AM05 gives Sc₄Ni₄GaSi₃ (space group P2/m) (remark: doubtful: it includes the strain energy of another functional's geometry) a formation energy of -0.79 eV per atom. DFT (LDA) gives NiPdZn10 (space group Imm2) (remark: doubtful: it includes the strain energy of another functional's geometry) a formation energy of -0.18 eV per atom. DFT (r2SCAN) gives Sc₆Pd₂Ga₃Sn (space group I4mm) a formation energy of -0.73 eV per atom. DFT (r2SCAN) predicts that WInO₄ (space group Cmmm) has a formation energy of -1.99 eV per atom. DFT (LDA) gives a sheet of AgSbGa2S5 (space group P3m1) (1 layer) (remark: doubtful: it includes the strain energy of another functional's geometry) a formation energy of -0.43 eV per atom. hybrid DFT (HSE06) gives Ca₅MgTe₄S₂ (space group C2/m) (remark: doubtful: it includes the strain energy of another functional's geometry) a formation energy of -1.79 eV per atom. PBEsol+D3(BJ) gives SrCl₄ (space group P-1) (remark: doubtful: it includes the strain energy of another functional's geometry) a formation energy of -1.65 eV per atom. DFT (PBEsol) predicts that Ni2Se3 (space group R-3) has a formation energy of -0.33 eV per atom. DFT (r2SCAN) gives Fr₂Li₂ZnHgSe₄ (space group C222) a formation energy of -1.15 eV per atom. DFT (LDA) predicts that W₂Pd₃Pt₃ (space group C222) (remark: doubtful: it includes the strain energy of another functional's geometry) has a formation energy of -0.18 eV per atom. LAK predicts that La₆Hf₂Sc (space group Immm) (remark: doubtful: it includes the strain energy of another functional's geometry) has a formation energy of 0.25 eV per atom. DFT (PBEsol) gives Ca4MgAu (space group F-43m) a formation energy of -0.35 eV per atom. rev-vdW-DF2 predicts that Nb3Ta2N5 (space group Cm) (remark: doubtful: it includes the strain energy of another functional's geometry) has a formation energy of -1.40 eV per atom. DFT (r2SCAN) predicts that MgZn₃Se₂Te₂ (space group Cm) has a formation energy of -0.78 eV per atom. DFT (r2SCAN) predicts that AgSbH₅F (space group I4mm) has a formation energy of -0.03 eV per atom. DFT (r2SCAN) gives ordered LaAl₀.₇₅Ga₀.₂₅ (space group C2/m) a formation energy of -0.50 eV per atom. PET-OMat-S (machine-learned potential) predicts that Mo8Rh4AlNi3 (space group I4/mmm) has a formation energy of -0.09 eV per atom. hybrid DFT (HSE06) predicts that MgLa₃Zn₄ (space group R-3m) (remark: doubtful: it includes the strain energy of another functional's geometry) has a formation energy of -0.30 eV per atom. DFT (PBEsol) gives La₂Ag₄AlCdIn₂ (space group P4mm) a formation energy of -0.29 eV per atom. MACE-MPA-0 (machine-learned potential) gives Mg₃Au₂In₃Ge (space group Cm) a formation energy of -0.23 eV per atom. hybrid DFT (HSE06) gives Ca₄ZnO₅ (space group I4) a formation energy of -2.64 eV per atom. DFT (r2SCAN) predicts that Mg₂Cd₄Se₅Te (space group Cm) has a formation energy of -0.92 eV per atom. SevenNet-l3i5 (machine-learned potential) predicts that Ge2Si5 (space group C2/m) has a formation energy of 0.01 eV per atom. MACE-MPA-0 (machine-learned potential) gives CaSc4Ni5 (space group P4/mmm) a formation energy of -0.42 eV per atom.